Simulation summary

At the r²SCAN level, Ba8Ag2As [Cm] shows an electrons per atom (filled shells, Ba 5p) of 6.0, a band centre from the Fermi level (filled shells, Ba 5p) of -14.68 eV, an electrons per atom (filled shells, Ag 4d) of 9.9, a band centre from the Fermi level (filled shells, Ag 4d) of -4.89 eV, an electrons per atom (filled shells, As 4s) of 1.9 and a band centre from the Fermi level (filled shells, As 4s) of -10.09 eV.

According to r2SCAN+rVV10, C14H14CoN2O8 [P-1] has an electrons per atom (filled shells, N 2p) of 2.2, a band centre from the valence band top (filled shells, N 2p) of -7.77 eV, an electrons per atom (filled shells, H 1s) of 0.6, a band centre from the valence band top (filled shells, H 1s) of -7.52 eV, an electrons per atom (filled shells, Co 3d) of 7.2 and a band centre from the valence band top (filled shells, Co 3d) of -1.81 eV.

According to r²SCAN, Na9GdGe4S12 [C2] has an electrons per atom (filled shells, S 3p) of 4.9 and a band centre from the valence band top (filled shells, S 3p) of -1.81 eV.

At the r2SCAN+rVV10 level, C17H14ClNO2 [P-1] shows an electrons per atom (filled shells, N 2p) of 3.1, a band centre from the valence band top (filled shells, N 2p) of -3.86 eV, an electrons per atom (filled shells, Cl 3p) of 5.1 and a band centre from the valence band top (filled shells, Cl 3p) of -3.40 eV.

According to r2SCAN+U, Li2CrTiO4 [Pnma] has an electrons per atom (filled shells, Cr 3d) of 4.2, a band centre from the valence band top (filled shells, Cr 3d) of -4.00 eV, an electrons per atom (filled shells, Ti 3d) of 2.2, a band centre from the valence band top (filled shells, Ti 3d) of -3.82 eV, an electrons per atom (filled shells, O 2p) of 5.1 and a band centre from the valence band top (filled shells, O 2p) of -5.26 eV.

At the r²SCAN level, FeZn5 [Cmmm] shows an electrons per atom (filled shells, Fe 3d) of 7.0, a band centre from the Fermi level (filled shells, Fe 3d) of -2.51 eV, an electrons per atom (filled shells, Zn 3d) of 10 and a band centre from the Fermi level (filled shells, Zn 3d) of -7.90 eV.

At the r²SCAN level, Ag9GaAl2 [P4/mmm] shows an electrons per atom (filled shells, Al 3p) of 2.6 and a band centre from the Fermi level (filled shells, Al 3p) of -3.53 eV.

According to r²SCAN, K4U3O8(AsO4)2 [P2_1/c] has an electrons per atom (filled shells, K 3p) of 6.0, a band centre from the valence band top (filled shells, K 3p) of -11.33 eV, an electrons per atom (filled shells, U 6d) of 1.7, a band centre from the valence band top (filled shells, U 6d) of -3.29 eV, an electrons per atom (filled shells, U 5f) of 2.5 and a band centre from the valence band top (filled shells, U 5f) of -1.80 eV.